Calculated properties

With SevenNet-0 (machine-learned potential), we obtain for InSnSb [P3m1] (+0.75% uniaxial strain along [0001]) an atomic volume of 30.5 A^3/atom.
Calculations on MgCd3S3Te [R3m] with DFT-r2SCAN yield an electron effective mass m* of 0.18 m_0.
With DFT-HSE06, we obtain for CuCo3NbTa [R3m] a N(E) within ~0.2 eV of EF of 0.429 states/eV per atom.
Calculations on Zn3Cd3S2Se4 [P3m1] (+1.6% uniaxial strain along [1-100]) with PET-OMat-S (machine-learned potential) yield an atomic volume of 25.6 A^3/atom.
Calculations on ZrRu2Ge [Fm-3m] with MS2 yield a theoretical electronic band gap of 0.34 eV.
Calculations on PbSn2Si5 [P-42m] (-2.25% uniaxial strain along [001]) with DFT-PBEsol yield a softest optical mode frequency at q = 0 (negative if unstable) of 49.55 cm⁻¹.
Calculations on Pb2Sn3HgS6 [Cm] with DFT-PBEsol (remark: without LO-TO splitting) yield a highest-frequency Γ mode without LO–TO splitting of 258 cm⁻¹.
Calculations on AgNa2RbS2 [Pnnm] with SevenNet-l3i5 (machine-learned potential) (remark: doubtful: it relaxed to a cell whose proportions differ from the given one's by over 8%) yield a Hill-averaged shear modulus GH of 5.37 GPa, a Hill Young's modulus EH of 14.45 GPa, a frequency of the highest optical mode at Γ in the computed cell of 348.2 cm⁻¹, a Voigt-Reuss-Hill Poisson ratio ν_VRH of 0.345, a polycrystalline longitudinal elastic wave velocity vl of 2.800 km/s and a speed of sound (shear waves, polycrystal) of 1.363 km/s.
With DFT-HSE06, we obtain for Cu2SrO3 [Cmmm] a N(E) within ~0.2 eV of EF of 0.218 states/eV per atom.
Calculations on GaAl2Sb3 [P3m1] (at 6 GPa) with DFT-r2SCAN yield a volumetric change of -8.534 %.
With DFT-PBEsol, we obtain for BeCN2 [I-4m2] (+1.5% biaxial strain in the (001) plane) an atomic volume of 9.6 A^3/atom.
With GAM, we obtain for Sc2InAl3N6 [P-3m1] a directional harmonic mean hole mass ⟨1/mh*⟩⁻¹ of 0.645 m_0, a Hill-averaged shear modulus GH of 114.9 GPa, a Hill Young's modulus EH of 289.4 GPa, an elastic constant C11 of 388.9 GPa and an elastic constant C12 of 129.1 GPa.
In the lab, InGaP2 (phase not stated) shows a band gap of 1.8 eV. Calculations on InGaP2 [Pmc21] with r²SCAN+D3(BJ) yield a theoretical electronic band gap of 1.42 eV.
Calculations on TiZr2HfN4 [Pmmm] with DFT-PBEsol yield a formation energy per atom of -1.93 eV per atom.
Calculations on CdZn4Te5 [P3m1] (-1% biaxial strain in the (0001) plane) with DFT-r2SCAN yield a strain-induced change in total energy of 1.818 meV/atom and an average in-plane stress (σxx + σyy)/2 (tensile > 0) of -0.994 GPa.
Calculations on LiRhSe2 [R3m] with DFT-PBEsol yield a directional harmonic mean hole mass ⟨1/mh*⟩⁻¹ of 1.543 m_0, a Hill-averaged shear modulus GH of 13.19 GPa, a Hill Young's modulus EH of 36.85 GPa, an elastic constant C11 of 116.9 GPa and an elastic constant C12 of 42.13 GPa.
Calculations on LuScV2O8 [I-4m2] with DFT-HSE06 yield a crystal density of 5.084 g/cm3, a mean nearest-neighbour distance of 1.778 Å, a lattice constant a of 6.917 Å, a lattice constant c of 6.143 Å and an average of the 8 shortest interatomic distances from the Sc site of 2.266 Å.
With MACE-MPA-0 (machine-learned potential), we obtain for Al3GaN2P2 [Cmm2] a softest optical mode frequency at q = 0 (negative if unstable) of 127.0 cm⁻¹.
Calculations on Sc4Sb3S [Cmmm] (on the lattice of Sc4As3S) with MACE-MPA-0 (machine-learned potential) yield a softest optical mode frequency at q = 0 (negative if unstable) of 72.32 cm⁻¹.
Calculations on BiSbSe3 [Pmn21] with HSE06+D3(BJ) yield a theoretical minimum direct energy gap of 1.416 eV.
With DFT-PBEsol, we obtain for NiCuYB2C [I-4m2] a softest optical mode frequency at q = 0 (negative if unstable) of 145.2 cm⁻¹, a ρab (phonon-limited, 300 K) of 26.45 μΩ·cm, a 300 K lattice-scattering resistivity along c of 37.69 μΩ·cm, a λ of 0.737 and an electron mean free path (EMFP) at 300 K of 4.189 nm.
Calculations on InAlAg2O4 [C2/m] with r²SCAN+rVV10 (remark: doubtful: it includes the strain energy of another functional's geometry) yield a formation energy per atom of -1.73 eV per atom.
Calculations on Mo5Nb [Cmmm] with PET-OMAD-S (machine-learned potential) (remark: without LO-TO splitting) yield a highest-frequency Γ mode without LO–TO splitting of 257 cm⁻¹.
Calculations on SnMnIn [P4/nmm] with DFT-HSE06 yield a formation energy per atom of -0.04 eV per atom.
With DFT-PBEsol, we obtain for ZrNiF6 [Fm-3m] (+0.75% biaxial strain in the (001) plane) (remark: without LO-TO splitting) a highest-frequency Γ mode without LO–TO splitting of 646 cm⁻¹.
With DFT-PBEsol, we obtain for LuKO2 [P63/mmc] (+2.25% shear strain between [1-100] and [11-20]) (remark: without LO-TO splitting) a highest-frequency Γ mode without LO–TO splitting of 499 cm⁻¹.
Calculations on Ga2Zn2O5 [R3m] (-3% biaxial strain in the (10-10) plane) with mBEEF yield a theoretical minimum direct energy gap of 1.932 eV.
With HSE06+BSE, we obtain for Rb3SbF6 [R3] an EB of the lowest-lying direct exciton of 1.857 eV, a lowest dipole-allowed exciton energy of 4.047 eV and an index of refraction at 589 nm (excitons included) of 1.632.
With DD-r²SCANH, we obtain for Hf2MgO5 [Cmcm] a theoretical electronic band gap of 7.76 eV.
Calculations on AlIn2N2P [P3m1] with DFT-PBEsol yield an atomic volume of 16.7 A^3/atom.
With DFT-PBEsol, we obtain for Ge2SnS2Te [P3m1] a softest optical mode frequency at q = 0 (negative if unstable) of 44.74 cm⁻¹.
Calculations on OsScLa [P4/nmm] with PET-MAD-S 1.6 (machine-learned potential) (remark: doubtful: it relaxed to a cell whose proportions differ from the given one's by over 8%) yield a formation energy per atom of -0.22 eV per atom.